DFT results

Q: What does rev-vdW-DF2 give for the decomposition of SiH3N(CH3)2* into SiH2N(CH3)2* and H* over Si-terminated C54 TiSi2(111) with N(CH3)2 preadsorbed at 3.7 × 10¹⁴ cm⁻² (1.36 nm² cell) (remark: this method missed its lab check on clean surfaces' barriers; an adsorbed state may be short-lived; it may split as it lands; the layer rearranges into a higher form than its reference, and a lower one may exist)?
A: The Ea from the adsorbed reactant is 0.51 eV.

Q: What does PBEsol give for randomly placed La atoms on Si sites in LaSi2 [No. 141] (6.2 per 100 lattice sites, or 9% of the Si sites) (remark: from only two cells; the lattice partly rebuilt itself on relaxing; a cell changed shape, which a film might not allow)?
A: The root-mean-square displacement of atoms from their ideal lattice positions is 0.43 Å and the peak principal strain w.r.t. the perfect crystal of equal volume, any cell, error up to 2 percentage points is 5.2 %.

Q: What does r²SCAN give for Bi migration by the vacancy mechanism in V2AlC [P63/mmc] (on Al's site, paired with a vacancy of Al) (remark: this method missed its lab check; may not be converged with the cell's size; diffusion in real samples may be far faster)?
A: The activation energy of diffusion with equilibrium vacancies, referenced to bulk Al is 3.22 eV.

Q: What does r2SCAN+rVV10 give for C2H4 on clean Ti(0001) (coverage 0.84 per nm², intact) (remark: this method missed its lab check; the slab's magnetism is unchecked; the slab's magnetism is probably much exaggerated; at best metastable, as a reacted form is lower in r2SCAN+rVV10)?
A: The E_slab+ads − E_slab − E_ads,free is -2.33 eV.